Q: What does HSE give for Cs2KMoBr3Cl3 (Fmm2)?
A: The average Cl nearest-neighbor distance is 2.444 Å.

Q: What does r²SCAN give for Cr2Tl4F2ICl5 (C2/m)?
A: The average Cl nearest-neighbor distance is 2.535 Å and the average I nearest-neighbor distance is 2.890 Å.

Task: estimate the r2SCAN+rVV10 result for SnTl2F2Br3Cl (Cm).
Answer: average Cl nearest-neighbor distance 2.437 Å and average Br nearest-neighbor distance 2.599 Å

Q: What does r2SCAN+rVV10 give for Ge2SnCl8 (C2/m)?
A: The average Cl nearest-neighbor distance is 2.423 Å.

Q: What does HSE give for tetragonal double perovskite AuAgCs2Cl6 (remark: doubtful: two programs disagree under PBEsol)?
A: The average Cl nearest-neighbor distance is 2.329 Å.